Relaxed structures from a DFT study of AlH(CH3) adsorbed on Al-terminated RuAl(100) precovered with 1.9 tmm per nm²

They can include metastable forms and reference structures, such as a clean host or a free molecule. Learned potentials proposed many of the starting structures, and made any amorphous part.

A slab (Al49C9H16Ru36), relaxed in rev-vdW-DF2 with the first 48 atoms held:
110
Lattice="10.7907 0 0 -4.1503 9.9606 0 0 0 25" pbc="T T F"
Al 0 0 6
Al 4.15 0.83 6
Al 8.3 1.66 6
Al 1.66 2.49 6
Al 5.81 3.32 6
Al -0.83 4.15 6
Al 3.32 4.98 6
Al 7.471 5.81 6
Al 0.83 6.64 6
Al 4.98 7.471 6
Al -1.66 8.3 6
Al 2.49 9.131 6
Ru 2.075 0.415 7.496
Ru 6.225 1.245 7.496
Ru -0.415 2.075 7.496
Ru 3.735 2.905 7.496
Ru 7.886 3.735 7.496
Ru 1.245 4.565 7.496
Ru 5.395 5.395 7.496
Ru -1.245 6.225 7.496
Ru 2.905 7.056 7.496
Ru 7.055 7.886 7.496
Ru 0.415 8.716 7.496
Ru 4.565 9.546 7.496
Al 0 0 8.993
Al 4.15 0.83 8.993
Al 8.3 1.66 8.993
Al 1.66 2.49 8.993
Al 5.81 3.32 8.993
Al -0.83 4.15 8.993
Al 3.32 4.98 8.993
Al 7.471 5.81 8.993
Al 0.83 6.64 8.993
Al 4.98 7.471 8.993
Al -1.66 8.3 8.993
Al 2.49 9.131 8.993
Ru 2.075 0.415 10.489
Ru 6.225 1.245 10.489
Ru -0.415 2.075 10.489
Ru 3.735 2.905 10.489
Ru 7.886 3.735 10.489
Ru 1.245 4.565 10.489
Ru 5.395 5.395 10.489
Ru -1.245 6.225 10.489
Ru 2.905 7.056 10.489
Ru 7.055 7.886 10.489
Ru 0.415 8.716 10.489
Ru 4.565 9.546 10.489
Al -1.644 8.32 11.944
Al -0.001 0.031 11.984
Al 4.156 0.796 11.965
Al 8.318 1.686 12.008
Al 1.63 2.486 11.976
Al 5.836 3.338 11.977
Al -0.857 4.102 11.992
Al 3.322 5.017 11.975
Al 7.461 5.781 11.965
Al 0.856 6.636 11.975
Al 4.928 7.459 11.998
Al 2.519 9.127 12.006
Ru 3.743 2.858 13.411
Ru 7.053 7.888 13.412
Ru 2.07 0.454 13.528
Ru 6.2 1.304 13.523
Ru 1.23 4.539 13.496
Ru 5.434 5.392 13.529
Ru -1.29 6.2 13.457
Ru 0.446 8.713 13.488
Ru 4.606 9.551 13.533
Ru -0.358 2.038 13.629
Ru 7.824 3.777 13.642
Ru 2.89 7.075 13.802
Al 3.353 4.87 14.689
Al -1.649 8.312 14.668
Al 8.304 1.666 14.793
Al -0.836 4.137 14.802
Al 0.682 6.599 14.758
Al 4.138 0.77 14.911
Al 5.091 7.471 14.864
Al 2.497 9.322 14.866
Al 1.773 2.518 15.022
Al 5.68 3.32 15.033
Al 7.466 5.932 14.998
Al -4.085 9.853 14.998
Al 2.933 7.297 16.379
H 2.603 9.007 16.587
C 4.132 0.859 17.047
C 3.844 2.25 17.148
C 2.456 2.672 17.059
C 4.959 3.184 17.067
C 7.43 6.687 17.06
C 6.859 9.159 17.082
C 5.066 7.432 17.178
C 6.493 7.774 17.16
H 5.133 0.534 17.35
H -2.32 6.943 17.301
H 3.339 0.169 17.356
H 2.271 3.706 17.376
H 4.704 4.206 17.382
H -2.897 9.382 17.372
H 1.771 1.982 17.576
H 5.846 2.826 17.61
H 7.106 5.775 17.583
H 4.92 6.427 17.6
H 6.142 9.842 17.559
H 1.063 6.172 17.826
H 4.522 8.186 17.774
C 2.103 6.499 17.993
H 2.659 5.624 18.366
H 2.083 7.248 18.802

A slab (Al49C9H16Ru36), relaxed in rev-vdW-DF2 with the first 48 atoms held:
110
Lattice="10.7907 0 0 -4.1503 9.9606 0 0 0 25" pbc="T T F"
Al 0 0 6
Al 4.15 0.83 6
Al 8.3 1.66 6
Al 1.66 2.49 6
Al 5.81 3.32 6
Al -0.83 4.15 6
Al 3.32 4.98 6
Al 7.471 5.81 6
Al 0.83 6.64 6
Al 4.98 7.471 6
Al -1.66 8.3 6
Al 2.49 9.131 6
Ru 2.075 0.415 7.496
Ru 6.225 1.245 7.496
Ru -0.415 2.075 7.496
Ru 3.735 2.905 7.496
Ru 7.886 3.735 7.496
Ru 1.245 4.565 7.496
Ru 5.395 5.395 7.496
Ru -1.245 6.225 7.496
Ru 2.905 7.056 7.496
Ru 7.055 7.886 7.496
Ru 0.415 8.716 7.496
Ru 4.565 9.546 7.496
Al 0 0 8.993
Al 4.15 0.83 8.993
Al 8.3 1.66 8.993
Al 1.66 2.49 8.993
Al 5.81 3.32 8.993
Al -0.83 4.15 8.993
Al 3.32 4.98 8.993
Al 7.471 5.81 8.993
Al 0.83 6.64 8.993
Al 4.98 7.471 8.993
Al -1.66 8.3 8.993
Al 2.49 9.131 8.993
Ru 2.075 0.415 10.489
Ru 6.225 1.245 10.489
Ru -0.415 2.075 10.489
Ru 3.735 2.905 10.489
Ru 7.886 3.735 10.489
Ru 1.245 4.565 10.489
Ru 5.395 5.395 10.489
Ru -1.245 6.225 10.489
Ru 2.905 7.056 10.489
Ru 7.055 7.886 10.489
Ru 0.415 8.716 10.489
Ru 4.565 9.546 10.489
Al 0.033 0.008 11.983
Al 4.156 0.809 12.018
Al 8.286 1.672 11.965
Al 1.699 2.469 11.981
Al 5.8 3.304 12.006
Al -0.862 4.152 11.967
Al 3.344 4.952 11.956
Al 7.472 5.836 11.982
Al 0.817 6.655 11.967
Al 4.996 7.446 11.971
Al -1.678 8.318 12
Al 2.46 9.157 11.968
Ru 1.213 4.557 13.427
Ru 2.904 7.021 13.447
Ru 4.589 9.533 13.421
Ru -0.348 2.11 13.502
Ru 3.754 2.879 13.546
Ru 7.862 3.749 13.488
Ru -1.207 6.216 13.534
Ru 2.031 0.455 13.62
Ru 5.402 5.425 13.561
Ru 7.004 7.925 13.57
Ru 0.399 8.667 13.555
Ru 6.221 1.24 13.759
Al 8.424 1.671 14.684
Al 3.3 4.963 14.704
Al 2.534 9.005 14.7
Al 7.498 5.837 14.772
Al -1.692 8.285 14.793
Al 4.061 0.782 14.88
Al -0.893 4.132 14.921
Al 10.725 0.056 14.99
Al 1.674 2.629 15.016
Al 5.816 3.426 14.952
Al 0.889 6.529 14.995
Al 4.906 7.523 14.981
Al 6.262 1.219 16.411
H 6.079 2.965 16.681
C 1.056 5.852 17.044
C 10.296 0.022 17.116
H 3.535 0.852 17.131
C 1.579 3.36 17.053
C -0.757 4.172 17.055
C 0.637 4.463 17.143
C 4.674 8.007 17.1
H 2.609 3.623 17.333
C 4.841 9.422 17.292
C 4.584 0.653 17.433
H -1.072 3.175 17.382
H -1.445 4.966 17.369
H 2.095 6.025 17.355
H 3.714 7.594 17.435
H -3.822 9.313 17.4
H -0.355 1.04 17.495
H 5.523 7.41 17.464
C 7.834 0.337 17.593
H 1.247 2.473 17.614
H 0.374 6.538 17.569
H 0.486 9.541 17.682
H 8.173 1.232 18.143
H 2.978 9.745 18.238
H 4.69 1.234 18.368

A slab (Al49C9H16Ru36), relaxed in rev-vdW-DF2 with the first 48 atoms held:
110
Lattice="10.7907 0 0 -4.1503 9.9606 0 0 0 25" pbc="T T F"
Al 0 0 6
Al 4.15 0.83 6
Al 8.3 1.66 6
Al 1.66 2.49 6
Al 5.81 3.32 6
Al -0.83 4.15 6
Al 3.32 4.98 6
Al 7.471 5.81 6
Al 0.83 6.64 6
Al 4.98 7.471 6
Al -1.66 8.3 6
Al 2.49 9.131 6
Ru 2.075 0.415 7.496
Ru 6.225 1.245 7.496
Ru -0.415 2.075 7.496
Ru 3.735 2.905 7.496
Ru 7.886 3.735 7.496
Ru 1.245 4.565 7.496
Ru 5.395 5.395 7.496
Ru -1.245 6.225 7.496
Ru 2.905 7.056 7.496
Ru 7.055 7.886 7.496
Ru 0.415 8.716 7.496
Ru 4.565 9.546 7.496
Al 0 0 8.993
Al 4.15 0.83 8.993
Al 8.3 1.66 8.993
Al 1.66 2.49 8.993
Al 5.81 3.32 8.993
Al -0.83 4.15 8.993
Al 3.32 4.98 8.993
Al 7.471 5.81 8.993
Al 0.83 6.64 8.993
Al 4.98 7.471 8.993
Al -1.66 8.3 8.993
Al 2.49 9.131 8.993
Ru 2.075 0.415 10.489
Ru 6.225 1.245 10.489
Ru -0.415 2.075 10.489
Ru 3.735 2.905 10.489
Ru 7.886 3.735 10.489
Ru 1.245 4.565 10.489
Ru 5.395 5.395 10.489
Ru -1.245 6.225 10.489
Ru 2.905 7.056 10.489
Ru 7.055 7.886 10.489
Ru 0.415 8.716 10.489
Ru 4.565 9.546 10.489
Al 8.293 1.659 11.939
Al 0.022 0.005 11.979
Al 4.113 0.823 12.02
Al 1.699 2.478 12.005
Al 5.77 3.3 11.976
Al -0.821 4.156 11.967
Al 3.324 4.968 11.999
Al 7.488 5.842 11.959
Al 0.835 6.654 11.989
Al 4.983 7.446 11.971
Al -1.642 8.315 12
Al 2.457 9.133 11.973
Ru 7.901 3.75 13.447
Ru 4.562 9.516 13.424
Ru 6.205 1.22 13.497
Ru -0.424 2.07 13.487
Ru 1.241 4.575 13.473
Ru 5.411 5.389 13.472
Ru -1.206 6.217 13.537
Ru 2.899 7.119 13.533
Ru 7.037 7.925 13.531
Ru 2.023 0.41 13.597
Ru 0.467 8.662 13.624
Ru 3.714 2.906 13.836
Al 8.288 1.647 14.673
Al 7.474 5.829 14.729
Al 4.157 0.723 14.829
Al 5.928 3.334 14.767
Al 3.327 5.15 14.813
Al -1.668 8.275 14.806
Al 1.501 2.522 14.864
Al -0.86 4.125 14.893
Al 4.997 7.429 14.911
Al 10.646 0.017 15.01
Al 0.875 6.538 15.032
Al 2.613 9.172 15.032
Al 3.463 3.217 16.493
H 3.506 4.932 16.538
C -0.858 4.206 17.04
C 5.796 9.883 17.048
C 0.924 5.903 17.141
C 5.009 7.544 17.051
C 4.7 8.93 17.145
C 3.305 9.333 17.064
C 0.512 4.525 17.227
H -1.578 5.006 17.245
H 9.674 0.944 17.348
H 6.023 7.246 17.341
H 7.264 0.409 17.376
H -1.191 3.218 17.375
C 1.465 3.392 17.356
H 4.238 6.838 17.377
H 1.939 6.12 17.491
H 0.933 2.456 17.587
H 0.184 6.601 17.557
H 2.634 8.64 17.595
H 6.693 9.549 17.591
H 5.708 2.624 17.707
C 4.633 2.512 17.934
H 4.463 1.435 18.107
H 2.114 3.598 18.23
H 4.449 3.03 18.89

A slab (Al49C9H16Ru36), relaxed in rev-vdW-DF2 with the first 48 atoms held:
110
Lattice="10.7907 0 0 -4.1503 9.9606 0 0 0 25" pbc="T T F"
Al 0 0 6
Al 4.15 0.83 6
Al 8.3 1.66 6
Al 1.66 2.49 6
Al 5.81 3.32 6
Al -0.83 4.15 6
Al 3.32 4.98 6
Al 7.471 5.81 6
Al 0.83 6.64 6
Al 4.98 7.471 6
Al -1.66 8.3 6
Al 2.49 9.131 6
Ru 2.075 0.415 7.496
Ru 6.225 1.245 7.496
Ru -0.415 2.075 7.496
Ru 3.735 2.905 7.496
Ru 7.886 3.735 7.496
Ru 1.245 4.565 7.496
Ru 5.395 5.395 7.496
Ru -1.245 6.225 7.496
Ru 2.905 7.056 7.496
Ru 7.055 7.886 7.496
Ru 0.415 8.716 7.496
Ru 4.565 9.546 7.496
Al 0 0 8.993
Al 4.15 0.83 8.993
Al 8.3 1.66 8.993
Al 1.66 2.49 8.993
Al 5.81 3.32 8.993
Al -0.83 4.15 8.993
Al 3.32 4.98 8.993
Al 7.471 5.81 8.993
Al 0.83 6.64 8.993
Al 4.98 7.471 8.993
Al -1.66 8.3 8.993
Al 2.49 9.131 8.993
Ru 2.075 0.415 10.489
Ru 6.225 1.245 10.489
Ru -0.415 2.075 10.489
Ru 3.735 2.905 10.489
Ru 7.886 3.735 10.489
Ru 1.245 4.565 10.489
Ru 5.395 5.395 10.489
Ru -1.245 6.225 10.489
Ru 2.905 7.056 10.489
Ru 7.055 7.886 10.489
Ru 0.415 8.716 10.489
Ru 4.565 9.546 10.489
Al 8.309 1.671 11.941
Al 0.024 0.032 11.988
Al 4.107 0.806 11.99
Al 1.662 2.466 11.989
Al 5.8 3.341 11.975
Al -0.827 4.134 11.959
Al 3.332 4.992 12.012
Al 7.434 5.829 11.97
Al 0.874 6.662 11.983
Al 4.997 7.417 11.999
Al -1.649 8.335 11.998
Al 2.465 9.101 11.973
Ru -1.194 6.24 13.413
Ru 4.568 9.542 13.416
Ru 6.215 1.19 13.455
Ru -0.42 2.11 13.543
Ru 3.728 2.898 13.511
Ru 7.903 3.748 13.468
Ru 1.188 4.574 13.518
Ru 2.925 7.081 13.537
Ru 7.058 7.945 13.526
Ru 2.028 0.352 13.641
Ru 0.426 8.704 13.603
Ru 5.38 5.368 13.808
Al 8.288 1.668 14.694
Al 7.58 5.863 14.682
Al 4.138 0.822 14.803
Al 1.649 2.49 14.791
Al 5.867 3.168 14.755
Al 3.138 4.96 14.869
Al 0.892 6.662 14.943
Al 4.985 7.579 14.872
Al 10.664 0.035 15.002
Al -0.871 4.24 14.991
Al -1.648 8.171 15.033
Al 2.592 9.155 14.975
Al 5.16 5.416 16.381
H 3.462 5.036 16.591
C -1.032 4.888 17.035
C 3.315 9.431 17.043
C -0.647 6.285 17.145
C 0.736 6.608 17.077
C -1.602 7.381 17.058
C 5.805 9.909 17.077
C 4.971 7.574 17.175
C 4.687 9.012 17.152
H 7.286 0.527 17.281
H 9.739 0.992 17.338
H 8.728 4.672 17.344
H -2.63 7.102 17.329
H 1.444 5.837 17.402
H 1.004 7.62 17.395
H -0.325 4.217 17.546
H -1.283 8.263 17.634
H 2.619 8.775 17.584
H 6.713 9.539 17.573
H 4.162 7.046 17.713
H 5.943 7.386 17.654
H 6.24 3.572 17.879
C 5.969 4.633 18.012
H 6.88 5.162 18.335
H 5.245 4.683 18.842

A slab (Al49C9H16Ru36), relaxed in rev-vdW-DF2 with the first 48 atoms held:
110
Lattice="10.7907 0 0 -4.1503 9.9606 0 0 0 25" pbc="T T F"
Al 0 0 6
Al 4.15 0.83 6
Al 8.3 1.66 6
Al 1.66 2.49 6
Al 5.81 3.32 6
Al -0.83 4.15 6
Al 3.32 4.98 6
Al 7.471 5.81 6
Al 0.83 6.64 6
Al 4.98 7.471 6
Al -1.66 8.3 6
Al 2.49 9.131 6
Ru 2.075 0.415 7.496
Ru 6.225 1.245 7.496
Ru -0.415 2.075 7.496
Ru 3.735 2.905 7.496
Ru 7.886 3.735 7.496
Ru 1.245 4.565 7.496
Ru 5.395 5.395 7.496
Ru -1.245 6.225 7.496
Ru 2.905 7.056 7.496
Ru 7.055 7.886 7.496
Ru 0.415 8.716 7.496
Ru 4.565 9.546 7.496
Al 0 0 8.993
Al 4.15 0.83 8.993
Al 8.3 1.66 8.993
Al 1.66 2.49 8.993
Al 5.81 3.32 8.993
Al -0.83 4.15 8.993
Al 3.32 4.98 8.993
Al 7.471 5.81 8.993
Al 0.83 6.64 8.993
Al 4.98 7.471 8.993
Al -1.66 8.3 8.993
Al 2.49 9.131 8.993
Ru 2.075 0.415 10.489
Ru 6.225 1.245 10.489
Ru -0.415 2.075 10.489
Ru 3.735 2.905 10.489
Ru 7.886 3.735 10.489
Ru 1.245 4.565 10.489
Ru 5.395 5.395 10.489
Ru -1.245 6.225 10.489
Ru 2.905 7.056 10.489
Ru 7.055 7.886 10.489
Ru 0.415 8.716 10.489
Ru 4.565 9.546 10.489
Al 0.026 0.025 11.964
Al 4.164 0.814 11.971
Al 8.279 1.677 11.991
Al 1.643 2.487 11.959
Al 5.854 3.353 11.998
Al -0.838 4.153 11.989
Al 3.323 4.99 11.981
Al 7.476 5.79 12.004
Al 0.828 6.668 12
Al 4.966 7.44 11.969
Al -1.656 8.269 11.987
Al 2.466 9.118 11.979
Ru 3.778 2.907 13.43
Ru 4.593 9.536 13.428
Ru 2.11 0.398 13.496
Ru 6.197 1.276 13.538
Ru -0.461 2.056 13.535
Ru 1.249 4.584 13.501
Ru 7.004 7.913 13.473
Ru 7.916 3.703 13.585
Ru 5.353 5.415 13.588
Ru -1.21 6.199 13.588
Ru 2.942 7.011 13.556
Ru 0.374 8.752 13.561
Al 1.667 2.488 14.664
Al 2.49 9.134 14.702
Al 7.428 5.861 14.784
Al 0.065 0.028 14.914
Al -0.798 4.093 14.91
Al 0.932 6.678 14.888
Al -1.74 8.3 14.866
Al 4.114 0.934 15.021
Al 8.279 1.516 15.002
Al 5.875 3.354 14.96
Al 3.309 4.85 15.011
Al 4.951 7.56 15.017
Al -1.136 6.261 16.488
H 0.565 6.654 16.612
H -0.516 3.343 16.904
C 8.38 0.749 17.033
C 3.918 1.638 17.048
C 3.363 4.131 17.042
C 6.587 9.959 17.04
C 4.314 3.035 17.146
C 5.704 3.346 17.085
C 4.82 8.231 17.052
C 5.201 9.63 17.129
H 7.359 0.452 17.315
H 2.877 1.441 17.34
H 2.332 3.866 17.315
C -0.921 4.32 17.261
H 0.226 1.011 17.355
H 6.394 2.568 17.43
H 5.993 4.357 17.394
H 3.789 8.023 17.371
H -3.492 9.189 17.362
H 4.599 0.968 17.596
H 8.691 1.638 17.602
H 3.688 5.028 17.591
H 5.535 7.569 17.565
H 8.899 4.072 17.717
H -0.21 4.589 18.062

A slab (Al48C8H12Ru36), relaxed in rev-vdW-DF2 with the first 48 atoms held:
104
Lattice="10.7907 0 0 -4.1503 9.9606 0 0 0 25" pbc="T T F"
Al 0 0 6
Al 4.15 0.83 6
Al 8.3 1.66 6
Al 1.66 2.49 6
Al 5.81 3.32 6
Al -0.83 4.15 6
Al 3.32 4.98 6
Al 7.471 5.81 6
Al 0.83 6.64 6
Al 4.98 7.471 6
Al -1.66 8.3 6
Al 2.49 9.131 6
Ru 2.075 0.415 7.496
Ru 6.225 1.245 7.496
Ru -0.415 2.075 7.496
Ru 3.735 2.905 7.496
Ru 7.886 3.735 7.496
Ru 1.245 4.565 7.496
Ru 5.395 5.395 7.496
Ru -1.245 6.225 7.496
Ru 2.905 7.056 7.496
Ru 7.055 7.886 7.496
Ru 0.415 8.716 7.496
Ru 4.565 9.546 7.496
Al 0 0 8.993
Al 4.15 0.83 8.993
Al 8.3 1.66 8.993
Al 1.66 2.49 8.993
Al 5.81 3.32 8.993
Al -0.83 4.15 8.993
Al 3.32 4.98 8.993
Al 7.471 5.81 8.993
Al 0.83 6.64 8.993
Al 4.98 7.471 8.993
Al -1.66 8.3 8.993
Al 2.49 9.131 8.993
Ru 2.075 0.415 10.489
Ru 6.225 1.245 10.489
Ru -0.415 2.075 10.489
Ru 3.735 2.905 10.489
Ru 7.886 3.735 10.489
Ru 1.245 4.565 10.489
Ru 5.395 5.395 10.489
Ru -1.245 6.225 10.489
Ru 2.905 7.056 10.489
Ru 7.055 7.886 10.489
Ru 0.415 8.716 10.489
Ru 4.565 9.546 10.489
Al 0.003 0.028 11.993
Al 4.155 0.808 11.975
Al 8.318 1.687 12.016
Al 1.63 2.49 11.986
Al 5.835 3.334 11.993
Al -0.858 4.109 12.006
Al 3.328 4.985 11.957
Al 7.481 5.783 11.986
Al 0.819 6.624 11.958
Al 4.958 7.466 11.975
Al -1.659 8.31 11.958
Al 2.508 9.158 11.969
Ru 3.74 2.874 13.438
Ru 7.024 7.878 13.438
Ru 2.072 0.456 13.539
Ru 6.206 1.288 13.547
Ru 1.233 4.542 13.514
Ru 5.434 5.408 13.538
Ru -1.262 6.206 13.515
Ru 2.892 7.064 13.483
Ru 0.428 8.707 13.483
Ru 4.612 9.544 13.546
Ru -0.36 2.033 13.653
Ru 7.825 3.77 13.653
Al 3.334 4.973 14.684
Al -1.672 8.311 14.684
Al 2.504 9.151 14.739
Al 8.296 1.654 14.814
Al -0.838 4.138 14.819
Al 0.825 6.634 14.769
Al 4.15 0.768 14.926
Al 4.923 7.446 14.926
Al 1.783 2.526 15.036
Al 5.67 3.34 15.037
Al 7.456 5.938 15.036
Al -4.078 9.839 15.037
C 4.146 0.877 17.055
C 2.475 2.696 17.07
C 4.972 3.205 17.076
C 7.345 6.641 17.07
C 5.023 7.486 17.054
C 6.856 9.142 17.076
C 3.862 2.272 17.159
C 6.421 7.759 17.159
H 3.356 0.192 17.381
H 5.148 0.558 17.366
H 2.299 3.738 17.372
H 4.723 4.228 17.392
H 4.694 6.493 17.381
H -2.416 6.878 17.374
H 4.345 8.289 17.365
H -2.894 9.304 17.391
H 1.789 2.016 17.598
H 5.869 2.845 17.602
H 6.98 5.746 17.597
H 6.181 9.832 17.603
